Computed values

## MgCa<sub>2</sub>SrBr<sub>8</sub> (P2/m, No. 10)
r²SCAN+rVV10 results
volume: 31.6 A^3/atom

## PdSc<sub>4</sub>Ge<sub>3</sub> (Pmm2, No. 25)
r²SCAN results
volume: 19.2 A^3/atom

## Ga<sub>2</sub>Cu<sub>4</sub>MnSc (P4/mmm, No. 123)
r²SCAN results
volume: 13.8 A^3/atom

## In<sub>3</sub>BiTe<sub>4</sub> (I4/mmm, No. 139)
r²SCAN+rVV10 results
volume: 31.0 A^3/atom